Computed values

Li2Mo3N2S4 (Cm, No. 8) was studied in DFT (r2SCAN), where its theoretical density equals 4.83 g/cm³ and its cohesion energy equals 4.71 eV/atom.
In the lab, CaFe2O4 (Pnma) shows a formation enthalpy of -1479.5 kJ/mol (298 K). Within r2SCAN+U, CaFe2O4 (P21) is found to have an E_f of -2.14 eV/atom.